amorphous In-Zn mixed oxide with a molar In-to-Zn ratio of 1:2, Zn atom (bonded to 4 O; 2.78 Å from the defect) at an O vacancy (charge +2; the missing O was bonded to 2 In and 2 Zn; nearest metals In at 2.2 Å, Zn at 2.2 Å, In at 2.3 Å, Zn at 2.8 Å and Zn at 3.4 Å) by r2SCAN meta-GGA (remark: such values missed their lab check; a learned potential made the glass) → ⁶⁷Zn NQCC (C_Q) 25.8 MHz, EFG asymmetry parameter η 0.26
amorphous Ga-Zn oxide (Ga:Zn = 1:5), Zn atom (bonded to 4 O; 3.25 Å from the defect) at an O vacancy holding one H (charge -1; as H on metal; the missing O was bonded to 4 Zn; nearest metals Zn at 1.9 Å, Zn at 2.0 Å, Zn at 2.1 Å, Zn at 2.2 Å and Zn at 3.4 Å) by HSE06 on r²SCAN geometries (remark: such values missed their lab check; a learned potential made the glass; it may ionize in a larger cell; metals trap two of the electrons, and in HSE06 such forms are almost never as stable as charge +1) → ⁶⁷Zn NQCC (C_Q) 16.6 MHz